Simulation summary

Crystal  Symmetry  Case  Functional  Calculated band gap [eV]
ordered Hg₀.₅Zn₀.₅Se  #115  at 1.5 GPa  N12-SX  0.9
BaAu₃Ga  #107  at the lattice parameters of BaAu₃Si  hybrid DFT (HSE06)  0.0